Calculated properties

According to GGA-PBEsol, the AlSc5N6 (100) surface in C2/m, #12 (19.9 Å film) has an average nearest-neighbor distance ⟨dNN⟩ of 2.153 Å, an extent of the slab's atomic coordinates along the surface normal of 17.53 Å and a minimum distance between any two atoms of 2.088 Å.
According to PBE+D3(BJ), a sheet of In2SeS in R3m, #160 (3 layers) has an average nearest-neighbor distance ⟨dNN⟩ of 2.593 Å, a geometric thickness (center to center of the outermost atoms) of 21.62 Å and an average interlayer spacing of 8.173 Å.